Calculated properties

Task: estimate the r2SCAN+rVV10 result for trigonal Pt₃Rh₄Se₁₃ (P3̄).
Answer: density 8.36 g/cm^3, formation energy ΔEcp relative to the most competing phases 29 meV atom⁻¹, E_coh per atom 4.30 eV per atom and DOS(EF) 0.30 per eV per atom

Task: estimate the r²SCAN result for orthorhombic Pd₅Pb₂Ge (Pbam).
Answer: volume 17.7 A^3/atom

Task: estimate the r²SCAN result for orthorhombic Na₂PtO₂ (Immm).
Answer: formation energy from the elements -1.25 eV per atom

Task: estimate the r²SCAN result for the (10-1) surface of Pr4Cu2Te3 (C2/m).
Answer: E_vac − EF 3.23 eV

Q: What does LDA against the same mixture relaxed again give for YIrAl2 (Cmcm) (compare: mixture)?
A: The energy above the competing phase assemblage in the local-density approximation is 54 meV atom⁻¹.

Q: What does r²SCAN give for Mg9PdSi10P20 (I-4)?
A: The largest site-resolved magnetic moment is 0.51 μ_B and the volume magnetization μ0M is 0.03 T.

Q: What does r²SCAN give for Ti8Hg6N5 (P-3m1)?
A: The volume is 14.7 A^3/atom.

Task: estimate the r²SCAN result for RhV4S8 (P-1).
Answer: largest site-resolved magnetic moment 1.41 μ_B, volume magnetization μ0M 0.00 T and ferromagnetic stabilization energy relative to the lowest competing magnetic order -18 meV per magnetic atom

Task: estimate the GW (G₀W₀@r2SCAN) result for Mg11Hg4GeTe16 (C222) (start: r²SCAN).
Answer: computed energy band gap 1.07 eV

Task: estimate the r²SCAN result for the (0001) surface of hexagonal Ni₆As₇ (P6̄m2) (remark: on (0001), next to As).
Answer: r2SCAN E_act for surface dissociation of H₂S (gas-phase initial state) 0.39 eV, DFT-r2SCAN reaction barrier for H₂S dissociation from the adsorbed molecular precursor 0.50 eV, ETS for H₂S dissociation in r2SCAN 0.39 eV and r2SCAN dissociative adsorption energy of H₂S (adjacent fragments) -0.26 eV

Task: estimate the r²SCAN result for orthorhombic Fe₇Cu₄Si₃ (Cmmm).
Answer: largest site-resolved magnetic moment 2.81 μ_B, volume magnetization μ0M 1.20 T, magnitude of the spin polarisation P at the Fermi energy 0.00 % and ferromagnetic stabilization energy relative to the lowest competing magnetic order 8 meV per magnetic atom

Task: estimate the r²SCAN result for the (110) surface of Fe2CoRhPd (I4mm).
Answer: surface energy σ 2.13 J/m^2

Q: What does r²SCAN give for orthorhombic Ac₂HfS₅ (Pnma)?
A: The K0 is 83 GPa.

Task: estimate the TASK result for SrAl2ThO6 (R32).
Answer: computed Eg,dir^TASK − Eg,fund^TASK 0.06 eV

Q: What does r²SCAN give for orthorhombic LuTh₂SiC (Cmcm)?
A: The computed energy band gap is 0.00 eV.

Q: What does r²SCAN give for trigonal Ti₃Ga₂B₄ (P3̄m1)?
A: The density is 5.29 g/cm^3, the E_coh per atom is 5.74 eV per atom and the DOS(EF) is 0.491 per eV per atom.

Task: estimate the r2SCAN+rVV10 result for orthorhombic MgSb₂ (Immm).
Answer: net magnetization 0.00 μB per atom

Q: What does r²SCAN give for monoclinic NaLi₂CaAlSiN₄ (Pc)?
A: The formation energy from the elements is -1.08 eV per atom.

Task: estimate the r²SCAN result for orthorhombic Si₃C₃H₄ (C222₁).
Answer: formation energy from the elements -0.19 eV per atom

Task: estimate the r²SCAN result for the (001) surface of K2Zn3Se4 (Ibam) (remark: may be polar).
Answer: surface energy σ 0.89 J/m^2

Q: What does r²SCAN give for orthorhombic GdSn₂₂TaO₄₈ (Cmm2)?
A: The volume is 12.2 A^3/atom.

Task: estimate the r²SCAN result for orthorhombic CaTi₃O₇ (Pnma).
Answer: K0 47 GPa

Task: estimate the r2SCAN+rVV10 result for Ba3SrC6 (P1).
Answer: formation energy from the elements -0.15 eV per atom

Task: estimate the r²SCAN result for rhombohedral Pt₂Nb₁₁N₁₀ (R3m).
Answer: volume 11.6 A^3/atom